[PBE+U] Co3CrGe2O8 in Imma, No. 74: unit-cell parameter a = 5.896 Å, b = 11.97 Å, cell length c = 8.637 Å
[DFT-PBEsol] BiSnSbTe4, sheet: E_vac − E_CBM = 4.4 eV
[DFT-PBE] Ge3Si7 in R3m, at 1.5 GPa: volume strain ε_V = -1.781 %
[BLYP] A-type Sc2O3, +2.4% [11-20] uniaxial strain: calculated smallest direct gap = 3.788 eV [measured: unstrained Sc2O3 (cubic, Ia-3): band gap 6.0 eV]
[PET-MAD-S 1.6 (machine-learned potential)] VHf2CN2 in Immm, No. 71, biaxially strained by +2.4% in the (001) plane: elastic strain energy = 19.26 meV atom⁻¹, average in-plane stress (tensile positive) = 11.45 GPa
[DFT-PBE] TaP in Fm-3m: ρ_calc = 10.81 g/cm3, average nearest-neighbour interatomic distance = 2.534 Å, unit-cell parameter a = 5.068 Å, mean bond length between the P site and its 6 nearest neighbours = 2.534 Å [measured: TaP (tetragonal, I41md): density 11.15 g/cm³]
[DFT-PBE] hcp Zn in P6_3/mmc, No. 194: ρ_0λ along c = 7.344 10⁻¹⁶ Ω m²
[GLLB-SC] rock-salt NaBr in Fm-3m, No. 225: effective mass of electrons = 0.37 m_0